formula & symmetry & system & method & remark & result \\
\hline
dissociation of cyclo[CH(O)CH$_{2}$CH$_{2}$CHCHCH$_{2}$CH$_{2}$CH]* into COD* and O* on the Ir(211) surface & - & cod: 1,5-cyclooctadiene & r²SCAN+rVV10//rev-vdW-DF2 & the same calculation in rev-vdW-DF2 missed its lab check & activation barrier relative to the adsorbed reactant 0.99 eV \\
bare W(110) slab & - & reaction [S]* + HfCpCl3 → Cl* + [S]Hf(C5H5)Cl2* (HfCpCl3 = trichloro(cyclopentadienyl)hafnium) at a full inhibitor layer of butanethiol (bound by BuSH → C4H9* + S* + ½ H2; 2.7 per nm²), 1.48 nm² cell & r²SCAN+rVV10 & not checked against measurements; an unconfirmed saddle; the top may be a constrained point on the way into the layer & transition-state energy relative to the separated reactants 0.14 eV; barrier height measured from the adsorbed state 0.91 eV \\
a-In-Ga-O (cation ratio In:Ga = 1:1) & - & Ga atom (bonded to 5 O; 3.82 Å from the defect) at an O vacancy holding one H (charge -1; as H on metal; the missing O was bonded to 1 In and 2 Ga; nearest metals Ga at 1.9 Å, Ga at 2.1 Å, In at 2.2 Å, In at 3.5 Å and Ga at 3.7 Å) & HSE06 on r²SCAN geometries & such values missed their lab check; a learned potential made the glass; metals trap two of the electrons, and in HSE06 such forms are almost never as stable as charge +1 & gallium-71 quadrupolar coupling C_Q 7.9 MHz \\
PtSrSi & No. 198 & r2SCAN structure & LAK + Boltzmann transport with a constant mean free path & not checked against measurements & orbital contribution to the transverse MR ratio (3-axis avg., B·λ = 100 T·nm) 0.99 %; orbital contribution to the transverse MR ratio (3-axis avg., B·λ = 1000 T·nm) 44 %; longitudinal orbital magnetoresistance Δρ/ρ at Bℓ = 100 T nm, averaged over three axes 0.49 %; longitudinal orbital magnetoresistance Δρ/ρ at Bℓ = 1000 T nm, averaged over three axes 11 % \\
amorphous InGaZnO4 & - & O atom (neighbours Ga at 1.85 Å (which has 3 O), Ga at 1.89 Å (4 O), In at 2.16 Å (5 O); 3.09 Å from the defect) at an O vacancy (charge +1; the missing O was bonded to 1 In, 1 Ga and 2 Zn; nearest metals Ga at 1.9 Å, Zn at 2.2 Å, Zn at 2.3 Å, In at 2.4 Å and Zn at 3.3 Å) & r2SCAN & not checked against measurements; a learned potential made the glass; it may ionize in a larger cell; this form is never the stable one in HSE06 & ¹⁷O isotropic hyperfine coupling constant -63.7 MHz; principal value of A(¹⁷O) with the smallest magnitude -54.8 MHz; intermediate-magnitude ¹⁷O A-tensor principal component -54.9 MHz; ¹⁷O HFC tensor principal value of greatest magnitude -81.5 MHz \\
the reaction Ti(CH3)Cl3(g) + 7/2 SiH4(g) → TiSi2(s) + 3/2 SiCl2(g) + 13/2 H2(g) + CH4(g) & - & - & CCSD(T) with measured sublimation enthalpies and rev-vdW-DF2's formation energy of the solid & - & heat of reaction at 298 K (ΔH) 0.28 eV \\
amorphous In-Ga oxide (In:Ga = 1:2) & - & O atom (of a hydroxyl; neighbours In at 2.16 Å (which has 6 O), In at 2.20 Å (5 O), Ga at 2.26 Å (6 O); H at 0.989 Å; 0.99 Å from the defect) at interstitial H (charge +1; as a hydroxyl; nearest metals Ga at 2.3 Å, In at 2.5 Å, In at 2.5 Å, Ga at 2.7 Å and Ga at 2.9 Å) & r²SCAN ΔSCF & a learned potential made the glass; without the cell's charged background, about 0.2 eV higher per unit of positive charge & E$_{B}$(O 1s) − ⟨E$_{B}$(O 1s, defect-free film)⟩ 1.20 eV \\
C-type Y$_{2}$O$_{3}$ & - & point defect Sb$_{\mathrm{Y}}$, on the 8a site with 6 O neighbours at a mean 2.28 Å & r2SCAN & - & net atomic charge of Sb from Bader analysis, defect charge state +2 3.02 e; net atomic charge of Sb from Bader analysis, defect charge state 0 1.92 e; net atomic charge of Sb from Bader analysis, defect charge state -2 0.69 e \\
wz-GaN:Ca,Ta with 25% Ca and 12.5% Ta as percentages of all cation sites & - & stress-free, one quasi-random Ga30Ca12Ta6N48 cell, uniform polarization reversal through the layered hexagonal structure & HSE06 on r²SCAN+rVV10 geometries & - & computed E$_{gap}$ (at the transition state) 2.34 eV \\
freestanding (101)-oriented tetragonal Hf$_{0.5}$Zr$_{0.5}$O$_{2}$ (P42/nmc) thin film with a thickness of 5 cation layers & - & indexed on a 3.6 × 3.6 × 5.2 Å cell, Hf and Zr in alternate planes, with 1 NH3 taken up on each face per 45 Å² cell & one-shot HSE06 on r²SCAN+rVV10 orbitals and geometries & not checked against measurements; it may have no barrier to the lower form; sensitive to the arrangement of H; only metastable; the k-mesh can miss a band edge & ionization energy of the surface with the higher vacuum level 6.54 eV; surface ionization potential on the side where the vacuum level lies lower 6.35 eV; EA (higher-vacuum-level surface) 0.93 eV; electron affinity E$_{ea}$ of the termination with the lower vacuum energy 0.73 eV; computed E$_{gap}$ (counting any surface states) 5.62 eV \\
a-Al$_{2}$O$_{3}$ with an OH site density of 7.2 sites/nm² & - & reaction [C2H3O2]* + MoOCl4 → Cl* + [C2H3O2]MoOCl3* at a full inhibitor layer of acetic acid (bound by AcOH + OH* → C2H3O2* + H2O; 5.4 per nm²), less one molecule per cell,, 1.11 nm² cell & optB88-vdW//r²SCAN+rVV10 & not checked against measurements; one patch of a glass that a learned potential made; the reference layer relaxed to a lower form; the slab has a lower form & transition-state energy relative to the separated reactants 0.97 eV; barrier height measured from the adsorbed state 1.97 eV; ΔE$_{r}$ for forming the adsorbed products from the non-interacting reactants -0.10 eV \\
clean Ru(0001) vs. methylated amorphous SiO$_{2}$ as a proxy for SiOCH, with Si-CH$_{3}$ and OH densities of 2.8 and 1.4 nm⁻² & - & initial uptake of RuO4 after the inhibitor acetic acid (100 Pa; a layer with a one-molecule gap in each cell wherever it stays, which leaves SiOCH with none), precursor at 10 Pa & transition-state theory on r²SCAN+rVV10 (no better than guessing on published processes) & this method missed its lab check on sticking probabilities; first steps on ideal surfaces, not a film's selectivity; one patch of a glass that a learned potential made; the slab may have a lower form; this approach missed its lab check on selectivity; uptake on Ru(0001) is rough; uptake on SiOCH may be too low & log10[uptake rate on Ru(0001) / uptake rate on SiOCH] at 150 °C 13.2; log10[uptake rate on Ru(0001) / uptake rate on SiOCH] at 250 °C 11.5; log10[uptake rate on Ru(0001) / uptake rate on SiOCH] at 350 °C 10.2 \\
a-Si$_{3}$N$_{4}$ with 4.3 NH$_{2}$/nm² and 4.3 NH/nm² & - & reaction RuO4 → RuO4* (in which the surface's Si-N bond parts) at a full inhibitor layer of pivalic acid (bound by tBuCOOH + NH2* → C5H9O2* + NH3; 3.4 per nm²), 1.16 nm² cell & r²SCAN+rVV10 & not checked against measurements; a structure isn't fully relaxed; from a constrained structure, not a true saddle; its edge-sharing tetrahedra may be unusually reactive; its electronic state is in doubt; one patch of a glass that a learned potential made; other bonds change too; the slab has a lower form & barrier height measured from the adsorbed state 3.85 eV \\
a-In-Zn-O (cation ratio In:Zn = 1:5) & - & O atom (bonded to 4 Zn; 2.59 Å from the defect) at interstitial H (charge -1; as a hydroxyl; nearest metals Zn at 2.4 Å, Zn at 2.4 Å, Zn at 2.6 Å, Zn at 2.8 Å and Zn at 2.9 Å) & r2SCAN & not checked against measurements; a learned potential made the glass; it may ionize in a larger cell; metals trap two of the electrons, and in HSE06 such forms are almost never as stable as charge +1; includes a lasting rearrangement of the glass; without the cell's charged background, about 0.2 eV higher per unit of positive charge; with the core hole its sign may differ & initial-state O 1s binding energy relative to the average for oxygen in the defect-free film 0.32 eV; O 1s BE shift (initial state only, same atom, defective minus pristine) 0.09 eV \\
Ru(0001) surface reaction H* + ZnF* → HF* + Zn* & - & - & r²SCAN+rVV10//rev-vdW-DF2 & the same calculation in rev-vdW-DF2 missed its lab check; the saddle is only one stage's, and another may be higher; DFT didn't follow the whole path & activation energy relative to the separately adsorbed reactants 1.16 eV \\
Al adatom on free-standing monolayer GaSe & - & - & rev-vdW-DF2 & - & preferred charge state when the Fermi level lies at the middle of the band gap 1 e \\